Calculated properties

Mg4CuGa (C2/c) by DFT (LDA) (remark: doubtful: it includes the strain energy of another functional's geometry) => formation energy -0.09 eV per atom
tetragonal intermetallic Ca3La4 (I4/mmm) by hybrid DFT (HSE06) (remark: doubtful: it includes the strain energy of another functional's geometry) => formation energy 0.02 eV per atom
rhombohedral InSbTe2 (R-3m) by rev-vdW-DF2 (remark: doubtful: it includes the strain energy of another functional's geometry) => formation energy -0.19 eV per atom
orthorhombic ordered MnSi0.5Ge1.5 (Amm2) by MS0 (remark: not the ground state; doubtful: it includes the strain energy of another functional's geometry) => formation energy 0.03 eV per atom
orthorhombic RbKS (rubidium potassium sulfide) (Pnma) by PET-MAD-S 1.6 (machine-learned potential) => formation energy -1.28 eV per atom
LiRaFeF6 (P312) by DFT (r2SCAN) => formation energy -3.26 eV per atom
monoclinic In2AlTe3 (indium aluminum telluride) (C2/m) by rev-vdW-DF2 => formation energy -0.32 eV per atom
SrCa3Hf4Sb8 (R-3m) by SCAN+rVV10 (remark: doubtful: it includes the strain energy of another functional's geometry) => formation energy -0.78 eV per atom
tetragonal Al2Te5 (aluminum telluride) (I4/m) by PBEsol+D3(BJ) => formation energy -0.26 eV per atom
rhombohedral KTlInTiCl6 (R3) by DFT (PBEsol) => formation energy -1.42 eV per atom
TiNb2Ge6 (C222) by r²SCAN+SOC (remark: doubtful: it includes the strain energy of another functional's geometry) => formation energy -0.36 eV per atom
hexagonal intermetallic MgPt2Ga (P6_3/mmc) by DFT (r2SCAN) => formation energy -0.76 eV per atom
Ga2BAs2Sb (Imm2) by DFT (LDA) (remark: doubtful: it includes the strain energy of another functional's geometry) => formation energy -0.08 eV per atom
monoclinic La4Zr3ScBi2Sb2 (C2) by DFT (r2SCAN) => formation energy -0.83 eV per atom
Sr4Ir2CdIn3 (Cm) by hybrid DFT (HSE06) => formation energy -0.36 eV per atom
hexagonal TaMoN2 (tantalum molybdenum nitride) (P-6m2) by optB88-vdW (remark: doubtful: it includes the strain energy of another functional's geometry) => formation energy -1.05 eV per atom
ZrTa7C4 (P3m1) by PET-MAD-S 1.6 (machine-learned potential) => formation energy -0.70 eV per atom
trigonal intermetallic Co4Pd3 (P3m1) by DFT (r2SCAN) => formation energy 0.06 eV per atom
tetragonal Ba2Ca2P2O (I4/mmm) by DFT (r2SCAN) => formation energy -1.91 eV per atom
enargite-type copper(I) tetrathiophosphate by SCAN+rVV10 => formation energy -0.42 eV per atom
monoclinic Cd8Hg2Te3SSe6 (Pm) by PET-OMAD-S+D3(BJ) (machine-learned potential) => formation energy -0.35 eV per atom
monoclinic HfTaV2S8 (hafnium tantalum vanadium sulfide) (P2/m), isolated sheet, 1 layer by r²SCAN+D3(BJ) => formation energy -1.23 eV per atom
hexagonal intermetallic Y3Rh2NiIn3 (P-62m) by DFT (PBEsol) => formation energy -0.71 eV per atom
orthorhombic Sn2CdTeS2 (Cmcm) by DFT (LDA) => formation energy -0.46 eV per atom
rhombohedral CdHg3Se3S (R3m) by PBEsol+D3(BJ) (remark: doubtful: it includes the strain energy of another functional's geometry) => formation energy -0.27 eV per atom
hexagonal intermetallic Ni10Sn3 (P6_3/m) by DFT (r2SCAN) => formation energy -0.07 eV per atom
Ca5Ge3O11 (P-1) by DFT (r2SCAN) => formation energy -2.72 eV per atom
tetragonal intermetallic WCo2Ni (I4/mmm) by DFT (PBEsol) => formation energy -0.08 eV per atom
cubic intermetallic V4Mn7NiGa4 (P-43m) by DFT (r2SCAN) (remark: doubtful) => formation energy -0.31 eV per atom
Ir3Zn2Ga (Cmmm) by DFT (PBEsol) => formation energy -0.27 eV per atom
orthorhombic intermetallic LaZn2GaAl (Imm2) by hybrid DFT (HSE06) (remark: doubtful: it includes the strain energy of another functional's geometry) => formation energy -0.54 eV per atom
Ba2CuAuAs2 (C2/m) by MACE-MPA-0 (machine-learned potential) => formation energy -0.84 eV per atom